Calculated properties

Q: What does r2SCAN-D4//ωB97X-D3(BJ) give for the gas-phase electron-impact dissociative ionization e + RhH(PF₃)₂ → RhH(PF₃)⁺ + PF₃ + 2e (remark: not checked against measurements)?
A: The Eth (thermochemical, 0 K) is 9.64 eV.

Q: What does ωB97M-V//ωB97X-D3(BJ) give for F⁺ elimination from CF₃CHFCHF₂⁺ in vacuum to yield CHF₂CHCF₃ (parent molecule: 1,1,1,2,3,3-hexafluoropropane) (remark: not checked against measurements)?
A: The dissociation energy at 0 K is 10.39 eV.

Task: estimate the HSE06 on r2SCAN+rVV10 geometries result for wurtzite AlN with Zn on 16.7% of the cation sites and Zr on 16.7% of the cation sites (stress-free, one quasi-random Al32Zn8Zr8N48 cell) (remark: this method missed its lab check).
Answer: theoretical bandgap (counting any defect levels) 2.98 eV

Task: estimate the r2SCAN-D4/SMD//B3LYP-D4 result for the oxidative attack of HO₂⁻ on the Si–Si bond of the Si(SiH₃)₂(OH)–SiH₃ cluster model of Si in water (stepwise oxidation mechanism, 2 additional explicit waters, etchant concentration 1 mol/L) (remark: this method missed its lab check).
Answer: Gibbs free energy of the reactant complex relative to the separated reactants at 25 °C -13.2 kJ mol⁻¹, ΔG‡(TS1) vs. separated reactants (Si–O formation, 25 °C) 16.7 kJ mol⁻¹, ΔG(separated reactants → intermediate adduct) at 25 °C -4.0 kJ mol⁻¹, ΔG(25 °C) for separated reactants → TS2 (Si–Si and O–O cleavage with Si–O formation and H transfer) -13.6 kJ mol⁻¹ and G(product complex) − G(separated reactants) at 25 °C -521.9 kJ mol⁻¹